compound & space group & system & functional & remark & energy relative to the ferromagnetic start [meV per Fe atom] \\
\hline
tetragonal Zr2Fe2GeSb & I-42d, #122 & spins alternating (001) planes & DFT (LDA) & doubtful: it includes the strain energy of another functional's geometry & 43.84 \\